Hg8Ir8O27 (P-4m2)
functional: DFT-r2SCAN
compression modulus: 177 GPa

Ti₃Zn₂O₈ (P6₃mc)
functional: DFT-r2SCAN
compression modulus: 164 GPa

half-Heusler NiMgSb
functional: r2SCAN+rVV10
compression modulus: 96 GPa

Al₂NiO₄ (Fd-3m)
functional: DFT-r2SCAN
compression modulus: 211 GPa

Zn₂BaSb₂ (Pnma)
functional: r2SCAN+rVV10
compression modulus: 48 GPa

Fe₁₅Mn₄₀P (P1)
functional: DFT-r2SCAN
compression modulus: 89 GPa

KZr2O2N (P-3m1)
functional: DFT-r2SCAN
compression modulus: 145 GPa

Mo₂Nb₇C₈ (C2/m)
functional: DFT-r2SCAN
compression modulus: 261 GPa

GaZn₂AgTe₄ (I-42m)
functional: r2SCAN+rVV10
compression modulus: 51 GPa

Mg₃Si₂Se₆ (P-31c)
functional: r2SCAN+rVV10
compression modulus: 47 GPa

NbSnCrO₆ (P4₂nm)
functional: DFT-r2SCAN
compression modulus: 221 GPa

Sn₅Zn₂Te₈ (R-3m)
functional: DFT-r2SCAN
compression modulus: 31 GPa

Bi₃In₂Hf₉Cs (P-3m1)
functional: r2SCAN+rVV10
compression modulus: 51 GPa

HfSrRb₂O₄ (P2/c)
functional: r2SCAN+rVV10
compression modulus: 85 GPa

Ta3O (C2/m)
functional: DFT-r2SCAN
compression modulus: 247 GPa

BC8 Sn
functional: r2SCAN+rVV10
compression modulus: 44 GPa
experiment: Sn (I41/amd): bulk modulus 53 GPa

CuLiI₂ (I-42d)
functional: DFT-r2SCAN
compression modulus: 25 GPa

Cu₃La₄Ba₈O₆N₆ (Immm)
functional: DFT-r2SCAN
compression modulus: 79 GPa

Ta₃Zr₁₃N₁₆ (Pm-3m)
functional: DFT-r2SCAN
compression modulus: 279 GPa

CoGa₅B₆O₁₈ (P-3)
functional: DFT-r2SCAN
compression modulus: 219 GPa

W₂MgN₄ (R-3m)
functional: DFT-r2SCAN
compression modulus: 310 GPa

Ga₂Sr₂Ge₂O (P6₃/mmc)
functional: r2SCAN+rVV10
compression modulus: 63 GPa

Sn₅O₆ (P2/c)
functional: r2SCAN+rVV10
compression modulus: 38 GPa

HfSc₂Se₅ (C2/m)
functional: r2SCAN+rVV10
compression modulus: 47 GPa

Ti₉Sc₄C₁₁ (C2/m)
functional: DFT-r2SCAN
compression modulus: 183 GPa

In₈CAs₇HS₃₁ (P1)
functional: r2SCAN+rVV10
compression modulus: 22 GPa

LiGa4Al12As16 (I-43m)
functional: DFT-r2SCAN
compression modulus: 69 GPa

LuBaHO₂ (P4/mmm)
functional: DFT-r2SCAN
compression modulus: 102 GPa

Lu2OCl4 (P42/n)
functional: DFT-r2SCAN
compression modulus: 40 GPa

Si₂OSe₃ (P-4n2)
functional: DFT-r2SCAN
compression modulus: 17 GPa

Nb₆Lu₃C₈ (P-31m)
functional: DFT-r2SCAN
compression modulus: 215 GPa

Zr7Sn15TaTcO48 (P1)
functional: DFT-r2SCAN
compression modulus: 196 GPa